First-principles data

TASK gives Cs3OsS4 [I4/mmm, no. 139] a magnetic moment of 0.12 μ_B/atom.
mBEEF predicts that MnZn [P4/mmm, no. 123] (parallel magnetic moments) has a magnetic moment of 1.91 μ_B/atom.
r²SCAN+rVV10 predicts that manganese disulphide [P6_3mc, no. 186] has a magnetic moment of 1.00 μ_B/atom.
r2SCAN gives VTe5 [Cmcm, no. 63] a magnetic moment of 0.17 μ_B/atom.
WC predicts that HfZrMn4 [F-43m] (spins up-up-down-down) has a magnetic moment of 0.00 μ_B/atom.
rev-vdW-DF2 predicts that CrPTe3 [C2/m, no. 12] has a magnetic moment of 0.55 μ_B/atom.
r2SCAN predicts that Mn6ZnSnN2 [P4/mmm] (+1% uniaxial strain along [100]) has a magnetic moment of 2.07 μ_B/atom.
AM05 gives Mn4FePtNi4 [P4mm] (+1.6% biaxial strain in the (001) plane, other dimensions held) a magnetic moment of 1.99 μ_B/atom.
HSEsol predicts that Co3Pd [Pmmn, no. 59] has a magnetic moment of 1.56 μ_B/atom.
optB88-vdW gives TiReS3Se [R3m, no. 160] a magnetic moment of 0.05 μ_B/atom.
HSE06 predicts that MnIr3O8 [R-3m, no. 166] (-1% [11-20] uniaxial strain) (remark: doubtful: the cells may be in different spin or electronic states, so their differences needn't come from the stated change) has a magnetic moment of 0.17 μ_B/atom.
LDA predicts that CoNi5Al [I4mm, no. 107] has a magnetic moment of 0.52 μ_B/atom.
HSE03 gives Fe2Co2Si [R-3m] a magnetic moment of 1.72 μ_B/atom.
r2SCAN predicts that Fe3Ge2 [R-3m, no. 166] (120-degree spin ordering) has a magnetic moment of 0.00 μ_B/atom. In the lab, Fe1.5Ge (alloy, Ni2In type, P63/mmc) shows a saturation moment per atom of 0.84 μB.
r²SCAN+rVV10 gives strontium iron niobate [C2/m, no. 12] (remark: not the ground state) a magnetic moment of 0.50 μ_B/atom.
WC predicts that UPt [Cmcm, no. 63] (ε_biax = +1.2% in the (001) plane) (remark: doubtful: a label or description may not fit the structure that was computed) has a magnetic moment of 0.48 μ_B/atom. In experiments on unstrained UPt (CrB type, Cmcm), the saturation moment per atom is 0.1 μB (approximate, magnetization).